DFT results

Calculations on KEu2Ta3O10 in P4/mmm with r²SCAN yield a formation enthalpy of -3.2 eV per atom.

Calculations on FeK3O4 in P2_1/m with r²SCAN yield a formation enthalpy of -1.6 eV per atom.

Calculations on NH4SnI5 in P-42m (no spin) with r²SCAN yield a formation enthalpy of -0.4 eV per atom.

Calculations on RbAgBr3 in C2/m with r2SCAN+rVV10 yield a formation enthalpy of -1.0 eV per atom.

With HSE06, we obtain for BeTm4S7 in P6_3 a formation enthalpy of -2.0 eV per atom.

With GGA-PBEsol, we obtain for Cd2Rb2Br5Cl in P4/m a formation enthalpy of -1.2 eV per atom.

Calculations on PdK2S2 in Immm with r²SCAN yield a formation enthalpy of -1.1 eV per atom.

Calculations on LiV2F6 in P42/mnm with r2SCANh yield a formation enthalpy of -3.4 eV per atom.